When the (100) surface of Rh5Ge2Si (space group Pbam) (8.1 Å film) is calculated with HISS, the vacuum work function is 4.62 eV.
When a slab model of the (10-10) surface of Mg3RhCu2In3 intermetallic (about 13 Å thick (on the ordered crystal's own axes)) is calculated with r2SCAN, the vacuum work function is 4.11 eV.
We ran HSEsol+SOC on the (11-20) facet of rhombohedral Sc2SbS (space group R-3m) (9.5 Å film) and found that its vacuum work function is 3.67 eV.
We ran PBEsol on the (100) surface of LaGa3Al (space group I4mm) (11.2 Å film) and found that its vacuum work function is 3.87 eV.
We ran r2SCAN on the (110) facet of tetragonal titanium tungsten chromium nitride TiW2CrN2 (space group P4mm) (8.4 Å film) and found that its vacuum work function is 3.87 eV.
We ran PBEsol on the (001) surface of HfGe (space group Fm-3m) (5.4 Å film) (remark: doubtful) and found that its vacuum work function is 4.55 eV.
We ran PBEsol on a slab model of the (0001) surface of Pt3Ag2 intermetallic (about 12 Å thick) and found that its vacuum work function is 5.99 eV.
When the (10-10) facet of rhombohedral Sc4Pd2AuGa intermetallic (space group R-3m) (5.4 Å film) is calculated with r2SCAN, the vacuum work function is 3.43 eV.
When the (010) facet of monoclinic tantalum vanadium nitride TaV2N (space group C2/m) (8.7 Å film) is calculated with r2SCAN, the vacuum work function is 4.40 eV.
When the (110) facet of cubic RuRhZnSn intermetallic (space group F-43m) (8.7 Å film) is calculated with r²SCAN+rVV10, the vacuum work function is 4.76 eV.
When the (100) facet of tetragonal LaNiGa3 intermetallic (space group I-4m2) (6.3 Å film) is calculated with r2SCAN, the vacuum work function is 3.63 eV.
When the (001) facet of orthorhombic zirconium copper germanide ZrCuGe (space group Pnma) (11.0 Å film) is calculated with HISS, the vacuum work function is 3.29 eV.
We ran LDA on the (001) facet of monoclinic Zn4Ga5Al2 intermetallic (space group C2/m) (12.1 Å film) and found that its vacuum work function is 4.40 eV.
When the (001) facet of orthorhombic cobalt silicide Co3Si (space group Cmcm) (10.9 Å film) is calculated with r2SCAN, the vacuum work function is 4.84 eV.
When the (001) surface of InSn2 (space group I4/mmm) (14.7 Å film) is calculated with HSE06 (remark: doubtful), the vacuum work function is 4.12 eV.
When the (010) surface of TiMo (space group Pmmn) (14.1 Å film) is calculated with WC, the vacuum work function is 2.94 eV.
When the (11-20) surface of Co3PdNi (space group R3m) (7.6 Å film) is calculated with PBEsol, the vacuum work function is 4.59 eV.
When a slab model of the (001) surface of TiCoGa2 intermetallic (about 9 Å thick (on the ordered crystal's own axes), with Al for the outermost Ga) is calculated with rMS-RPBEl, the vacuum work function is 3.90 eV.
When the (11-20) facet of rhombohedral Be6NiZn intermetallic (space group R-3m) (9.2 Å film) is calculated with r²SCAN+rVV10, the vacuum work function is 5.13 eV.
We ran PBEsol on the (10-10) surface of Co2Pd (space group P-62m) (3.9 Å film) and found that its vacuum work function is 4.84 eV.
When the (10-10) facet of hexagonal MoPd5 intermetallic (space group P-62m) (16.5 Å film) is calculated with N12, the vacuum work function is 4.48 eV.
When the (110) surface of Rh8Sn (space group I4/mmm) (11.5 Å film) is calculated with LDA, the vacuum work function is 5.39 eV.
When the (010) surface of W2CoNi (space group C2/m) (8.3 Å film) is calculated with HISS, the vacuum work function is 3.84 eV.
When the (110) facet of tetragonal V5Mo4Rh intermetallic (space group P4/mmm) (6.4 Å film) is calculated with HSE06, the vacuum work function is 4.81 eV.
We ran PBEsol on a slab model of the (001) surface of nickel monosilicide (about 11 Å thick) and found that its vacuum work function is 4.47 eV.
When the (001) facet of tetragonal CrNi2 intermetallic (space group I4/mmm) (21.3 Å film) is calculated with r2SCAN, the vacuum work function is 4.43 eV.
We ran vdW-DF3-opt2 on the (110) surface of Ag7Cu (space group P4/mmm) (10.1 Å film) and found that its vacuum work function is 4.56 eV.
When the (11-20) facet of rhombohedral Co3Cu2Al2 intermetallic (space group R3m) (5.2 Å film) is calculated with r2SCAN, the vacuum work function is 4.35 eV.
When the (11-20) facet of rhombohedral magnesium indium nitride Mg2InN (space group R-3m) (4.8 Å film) is calculated with r2SCAN, the vacuum work function is 4.12 eV.
When the (110) facet of tetragonal MnCu3Al4 intermetallic (space group P4/mmm) (4.1 Å film) is calculated with PBEsol, the vacuum work function is 4.57 eV.
We ran HSE06 on the (101) facet of tetragonal IrV (4.4 Å film) and found that its vacuum work function is 4.77 eV.
When the (001) facet of monoclinic titanium iridium oxide Ti2IrO5 (space group C2/m) (9.7 Å film) is calculated with PBEsol, the vacuum work function is 3.34 eV.